crystal & system & theory & remark & E$_{a}$ [eV] & transition-state energy relative to the adsorbed products [eV] \\
\hline
amorphous SiO2 with 4.1 OH per nm² & reaction O-H* + O-P(NMe2)2* → (O)2P(NMe2)* + HNMe2 (later ligand exchange; following O-H* + P(NMe2)3 → O-P(NMe2)2* + HNMe2; the grafted P is bonded to one O of the surface), 1.45 nm² cell & rev-vdW-DF2//r2SCAN+rVV10 & r2SCAN+rVV10 missed its lab check on barriers; a lower path may exist; one patch of a glass that a learned potential made & 1.02 & 1.45 \\